Σ59 (553)[1-10] symmetric tilt grain boundary in fcc Cu
functional: r²SCAN
shortest copper-copper distance: 2.35 Å